Computed values

Q: What does SevenNet-l3i5 (machine-learned potential) give for CaOS3Sb2 (space group No. 8)?
A: The cell volume per atom is 25.3 Å³ per atom.